{"formula": "orthorhombic TiCo6Pt5", "sg": "No. 65", "xc": "PBEsol", "net magnetic moment μ [μB per atom]": 0.81}
{"formula": "tetragonal Cr7Ru", "sg": "No. 139", "xc": "PBEsol", "net magnetic moment μ [μB per atom]": 0.06}